Computed values

## Rh3La2Ge (space group R-3m), -4.5% biaxial strain in the (0001) plane
r²SCAN results
out-of-plane strain ε⊥ for the (0001) orientation: 4.120 %

## dolomite-type BaB2SnO6, -0.5% biaxial strain in the (0001) plane
r²SCAN results
out-of-plane strain ε⊥ for the (0001) orientation: 0.754 %